{"formula": "gaseous C2F3I", "case": "name: trifluoroiodoethylene", "xc": "binary-encounter-Bethe (BEB) theory on G0W0 levels//ωB97X-D3(BJ)", "remark": "this method missed its lab check", "maximum total EI cross section [Å²]": 11.3}